Computed values

r2SCAN + one-dimensional multiphonon theory with HSE06 coupling predicts that the C_i–H_i pair in 4H-CSi (M_tot = 1 μ_B at q = 0, M_tot = 0 μ_B at q = -1, metastable state at q = -1) (remark: such values missed their lab check badly, and real capture can be far faster) has a direct multiphonon-emission cross section for conduction-band electron capture at 300 K, q = 0 of 6.5e-16 cm².
PBEsol on HSE06 geometries predicts that the B_Ga–Fe_Ga pair in hexagonal GaN (charge 0, spin 5/2, about C1 symmetry, nucleus: B with 4 N at 1.65 to 1.68 Å, part of the defect, 3.12 Å from the atom with the most spin) has an isotropic hyperfine parameter a for ¹¹B of 1.45 MHz, an axial part b of the boron-11 hyperfine tensor (where A∥ = a + 2b) of 0.83 MHz, an e²qQ/h for ¹¹B of 0.12 MHz and a Voronoi spin population of the atom of 0.013 electrons.
r2SCAN+rVV10 predicts that antipolar orthorhombic (Pbca) HfO2 with Ho on 6.25% of the cation sites and compensating vacancies on 1.56% of the O sites (stress-free, one quasi-random Hf30Ho2O63 cell) (remark: not checked against measurements; 4f levels left out) has a calculated Eg (counting any defect levels) of 4.38 eV.
r2SCAN+rVV10 predicts that an O vacancy with added H near the interface of amorphous Al2O3 on monolayer WSe2 (1.7 Å into the amorphous Al2O3 from interface 1) (remark: one site in one model; not checked against measurements) has an Eb(H) at constant q = +1 (vs. free H atom, Eb > 0 means bound) of 3.71 eV, a binding energy (positive if bound) relative to a free H atom, Fermi level at the VBM of monolayer WSe2 of 3.60 eV, a binding energy (positive if bound) relative to a free H atom, Fermi level at mid-gap of monolayer WSe2 of 2.89 eV and a ΔEb (positive if bound) vs. a free H atom, EF = Ec of monolayer WSe2 of 2.19 eV.
HSE06 (relaxed in HSE06) predicts that interstitial H in non-crystalline In-Zn oxide of metal ratio In:Zn = 1:3 (model 6 (153 atoms/cell), Fermi level at EC, reservoir ½H2) (remark: a learned potential made the glass; not checked against measurements) has a minimum E_form over sites (q = -1, hydroxyl next to 2 trapped electrons) of 0.72 eV.
ωB97M-V/C-PCM//B3LYP-D4 gives the aqueous cleavage of the Si-Si bond of Si(SiH3)(OH)2-SiH3 (a cluster model of silicon) by OH⁻ (1 further explicit water, etchant at 1 mol/L, associative path) (remark: this method missed its lab check; with so few waters the separated reactants lie too high, so the etchant seems too reactive) a ΔG of the product complex vs. separated reactants (25 °C) of -147.9 kJ/mol.
B3LYP-D4/C-PCM gives the cleavage of the Ge-H bond of GeH(SiH3)2-H (a cluster model of SiGe) by F⁻ with NH4⁺ in aqueous solution (3 additional explicit water molecules, 1 M preassociated etchant, direct pathway without adduct formation) (remark: this method missed its lab check; ωB97M-V's barriers for Ge and SiGe are far above those from measured etch rates) a Gibbs free energy rise ΔG (25 °C, between the two barrier-defining points of ωB97M-V) of 148.7 kJ/mol.
PBEsol + Landauer transport predicts that the fcc Ir Σ9 (221)[1-10] symmetrical tilt grain boundary containing Mo (substituted for Ir, areal solute concentration 4.51 atoms/nm²) (remark: the same calculation in r2SCAN missed its lab check on pure metals' clean boundaries; may not be converged) has a RA_doped − RA_clean of 0.217 fΩ m², a RA of 0.827 fΩ m², an average electron reflection coefficient of 62.0 % and a G/A (Landauer) of 0.7503 ×10¹⁵ S/m².
r2SCAN meta-GGA predicts that an O atom (bonded to 1 Ga and 2 Zn; 3.11 Å from the defect) at an O vacancy holding one H (charge -1; as H on metal; the missing O was bonded to 1 In, 1 Ga and 1 Zn; nearest metals Ga at 1.5 Å, In at 1.9 Å, Zn at 2.4 Å, Ga at 3.4 Å and Ga at 3.6 Å) in amorphous indium gallium zinc oxide with an atomic ratio of In:Ga:Zn = 2:1:1 (remark: such values missed their lab check; a learned potential made the glass; it may ionize in a larger cell; metals trap two of the electrons, and in HSE06 such forms are almost never as stable as charge +1) has a ¹⁷O quadrupolar coupling constant C_Q of 4.20 MHz and an electric-field-gradient (EFG) asymmetry η of 0.65.
r2SCAN meta-GGA predicts that an Al vacancy in the interfacial region of pseudomorphic Al0.25Ga0.75N on GaN(0001) (interface 2: N-polar GaN(000-1) in contact with Al0.25Ga0.75N, site 6.1 Å into Al0.25Ga0.75N with 4 N neighbours) (remark: one site in one model; the defect moves or rebonds away from this site; a broken-symmetry spin state; the same calculation in HSE06 missed its lab check) has a disproportionation energy U_eff for 2 D^q → D^(q+1) + D^(q−1), q = +2 of -0.32 eV and a disproportionation energy U_eff for 2 D^q → D^(q+1) + D^(q−1), q = +1 of -0.02 eV.
ωB97M-V/SMD//B3LYP-D4 gives the third transition state for cleavage of the Si–Ge bond in the SiGe cluster model Si(GeH3)(OH)2-GeH3 by OH⁻ in aqueous solution (no further explicit waters, etchant at 1 mol/L, associative path; at this point: H transfer) an IAO partial charge of the central Si of 1.58 e and an IAO charge on the leaving Ge of -0.09 e.
rev-vdW-DF2 gives an ordered monolayer of the phosphonic acid C12H27O3P (R-PO(OH)2 → RPO3H* + H*, R = dodecyl, H* on a surface anion) on bare monoclinic ZrO2(001) (3.73 molecules per nm², 1 per cell) (remark: not checked against measurements; the surface may rebuild to a lower form; includes a rearrangement of the surface) a monolayer formation energy per molecule from the uncoated substrate and the vapor (negative values favorable) of -4.14 eV and a grafting energy per unit area from the vapour onto the ungrafted surface (negative = favourable) of -15.4 eV/nm².
r2SCAN meta-GGA predicts that Hf on Si's site near the interface of SiO2 on Si(001) (model 3) (1.7 Å into the amorphous SiO2 from interface 2, at a site bonded to 4 O, Fermi level at the VBM of Si, against hcp Hf and Si) (remark: one site in one model; not checked against measurements) has an E_f (q = 0) of -1.20 eV.
ωB97X-D3(BJ) gives gaseous MnEt(CO)4⁺ (doublet, cation of: tetracarbonyl(ethyl)manganese) a q_Hirshfeld(Mn) of 0.10 e, a sum of Hirshfeld atomic charges over the CH2CH3 ligand of 0.21 e, a least positive Hirshfeld partial charge among the CO ligands of 0.16 e, a max. signed Hirshfeld charge on one CO ligand of 0.20 e, a Hirshfeld spin population ρ_spin(Mn) of 0.96 and a net Hirshfeld spin population (α − β) on CH2CH3 of -0.02.
rev-vdW-DF2 predicts that Al_Mo with an adjacent S vacancy in freestanding single-layer 2H-MoS2 (remark: such values missed their lab check) has a double acceptor level (1−/2−) above Ev of 2.15 eV, a double acceptor level (1−/2−) below Ec of -0.42 eV and a (-1/-2) charge transition level relative to the vacuum level of -4.01 eV.
RPBE//r2SCAN+rVV10 gives the reaction MgCl2(NMe3)* + 2 H* (on O) → Mg vacancy holding 2 H + MgCl2(NMe3)(g) at a top Mg atom (originally bonded to 5 O) on unpassivated MgO(100) surface (1.41 nm² supercell) (remark: not checked against measurements; a state may be metastable) a desorption energy (E_des) of the etch product of 1.03 eV.